First-principles data

rhombohedral InGa₂AlO₆ [R3], Ge_{Al}, site fraction 1/4 by LAK → calculated largest energy gap near the Fermi level 3.243 eV, calculated ε(lowest unoccupied) − ε(highest occupied) 0.000 eV
TaVO5 [Pmc21] by DFT-r2SCAN → volumetric mass density 6.237 g/cm³, mean NN distance 1.814 angstrom, unit cell dimension a 3.626 angstrom, unit cell dimension b 7.032 angstrom, c lattice constant 6.513 angstrom, mean V–neighbor distance (6 nearest neighbors) 1.987 angstrom
tetragonal YVSi₂S₂ [P4mm] by DFT-PBEsol → mean atomic volume 16.2 Å³/atom
Bi4O4Cl3Br [Amm2], sheet, 2 layers by MACE-MPA-0+D3(BJ) (machine-learned potential) → cleaving energy 0.35 J m⁻²